Calculated properties

Formula; Case; Theory; Remark; Result
α-cristobalite SiO2(101) with 4.9 OCH3 per nm²; etch step (*O)3Si(OCH3) + HF(g) + NH3(g) → (*O)3SiF + CH3OH(g) + NH3(g) (HF replacing OCH3, with NH3 as the proton's relay), 1.63 nm² cell; r²SCAN+rVV10; "this method missed its lab check on barriers; the saddle covers only part of the step"; "activation barrier (from the adsorbed state) 0.41 eV; transition-state energy (relative to the separated reactants) -0.73 eV; reverse barrier (from the adsorbed products) 0.37 eV; overall barrier (largest rise from any state to a later one, desorption included) 0.87 eV"
SiH3OCH3 adsorbed on Si-terminated ZrSi2(021) (axes c < a < b); -; optB88-vdW//rev-vdW-DF2; the same calculation in rev-vdW-DF2 missed its lab check on binding energies; "harmonic free energy of adsorption at 10 Pa (200 °C) 0.60 eV; harmonic free energy of adsorption at 10 Pa (300 °C) 0.89 eV; harmonic free energy of adsorption at 10 Pa (400 °C) 1.18 eV"